Ca$_2$HoTaO$_6$ (P2$_1$/c, No. 14); r2SCANh; formation energy: -3.5 eV per atom
La2ZnAs4 (I-4m2); r²SCAN; formation energy: -1.1 eV per atom
GaAl$_2$P$_3$ (Cc, No. 9); r2SCAN+rVV10; formation energy: -0.7 eV per atom
GdAgTe$_2$ (P-42$_1$m, No. 113); r2SCAN+rVV10; formation energy: -1.1 eV per atom
beta-K2SO4-type rubidium molybdate; r2SCAN+U; formation energy: -2.2 eV per atom; vs lab value: Rb2MoO4 (C2/m): formation enthalpy -1493.7 kJ/mol
BaPd2Zn2 (Fddd); r²SCAN; formation energy: -0.5 eV per atom
Hf$_2$CoAs (P2$_1$/m, No. 11); r²SCAN; formation energy: -0.8 eV per atom
AlHf$_4$N$_3$ (P6$_3$/mmc, No. 194); r²SCAN; formation energy: -1.6 eV per atom
RhSnTe (P2$_1$/c, No. 14); r2SCAN+rVV10; formation energy: -0.5 eV per atom
InAsS$_3$ (Cmc2$_1$, No. 36); HSEsol; formation energy: -0.4 eV per atom
CsCuSe2 (P21/c); r²SCAN; formation energy: -0.7 eV per atom
HgCd2S3 (Cmc21); r2SCAN+rVV10; formation energy: -0.6 eV per atom
silicon-III; r²SCAN; formation energy: 0.2 eV per atom
La$_4$GeTe$_3$ (I4/mmm, No. 139); r²SCAN; formation energy: -1.7 eV per atom
Ni$_2$ZnSi$_2$ (P-3m1, No. 164); r²SCAN; formation energy: -0.4 eV per atom
AgHg$_2$AlTe$_4$ (I-42m, No. 121); r2SCAN+rVV10; formation energy: -0.3 eV per atom
Al$_7$C$_3$N$_3$ (P6$_3$mc, No. 186); r²SCAN; formation energy: -0.8 eV per atom
CaSc$_2$Pt$_3$ (P4/mmm, No. 123); r²SCAN; formation energy: -1.2 eV per atom
ordered In$_{0.75}$Ga$_{1.25}$O$_3$ (Ia-3d, No. 230); r²SCAN; formation energy: -2.0 eV per atom
BaPd$_5$Ge$_3$ (Cmcm, No. 63); r²SCAN; formation energy: -0.6 eV per atom
Pd5ZnAs (P4/mmm); r²SCAN; formation energy: -0.4 eV per atom
Ga2TeSe2 (Cc); r2SCAN+rVV10; formation energy: -0.6 eV per atom
La$_5$B$_2$O$_2$N$_4$ (C2/m, No. 12); GGA-PBEsol; formation energy: -1.9 eV per atom
Li2Ti3O7 (P21/m); r²SCAN; formation energy: -3.1 eV per atom
Ti$_2$Mo$_2$C$_3$ (C2/m, No. 12); r²SCAN; formation energy: -0.6 eV per atom
CaAl$_2$O$_4$ (monocalcium aluminate) (P2$_1$/m, No. 11); B3LYP; formation energy: -3.4 eV per atom; vs lab value: CaAl2O4 (P21/c): formation enthalpy -2321.3 kJ/mol, or -3.4369 eV/atom (298 K)
Mg3N2 (Ia-3); r²SCAN; formation energy: -0.9 eV per atom; vs lab value: formation enthalpy -461.2 kJ/mol (298 K)
Mn$_5$Ga$_6$ (C2/m, No. 12); r²SCAN; formation energy: -0.2 eV per atom
Sr$_4$MnTi$_3$O$_{12}$ (Im-3m, No. 229); r2SCAN+U; formation energy: -3.2 eV per atom
Tb4PtGa12 (Im-3m); r²SCAN; formation energy: -0.7 eV per atom
KNbWO$_6$ (Ima2, No. 46); r2SCAN+rVV10; formation energy: -2.6 eV per atom
HfZr$_2$N$_4$ (Cmcm, No. 63); HSE; formation energy: -1.6 eV per atom